Computed values

Tl2Al2P2SbAs (space group Pm, monoclinic), 2/2 SL
functional: r2SCAN
mean As–neighbor distance (4 nearest neighbors): 2.543 angstrom
mean Sb–neighbor distance (4 nearest neighbors): 2.688 angstrom

LaLuO3 (space group P2/c, monoclinic), 2/2 SL
functional: HSE06
mass per unit volume: 8.277 g/cm^3
average nearest-neighbor distance ⟨d_NN⟩: 2.247 angstrom
lattice constant a: 5.924 angstrom
b-axis length: 7.432 angstrom
c: 6.599 angstrom
conventional unit cell angle β: 91.85 deg

Sc2TeSe (space group R3m)
functional: BEEF-vdW
remark: doubtful: it includes the strain energy of another functional's geometry
formation energy from the elements: -1.33 eV atom⁻¹

Zn2GaMg (space group C2/m, monoclinic)
functional: r2SCAN
volume: 16.5 A^3/atom

TaNi2Pd (space group Pmmn, orthorhombic)
functional: r2SCAN
formation energy from the elements: -0.32 eV atom⁻¹

HfInN2 (space group P4/nmm), 4 + 4 superlattice
functional: HSE06
remark: doubtful: it includes the strain energy of another functional's geometry
formation energy from the elements: -0.70 eV atom⁻¹

Sr2La2CoRh (space group Amm2, orthorhombic), 1/1 SL
functional: r2SCAN
formation energy from the elements: -0.16 eV atom⁻¹

CsRbCd2Sb2 (space group P4mm, tetragonal)
functional: r²SCAN+rVV10
DOS near E_F (about ±0.4 eV): 0.101 states/eV per atom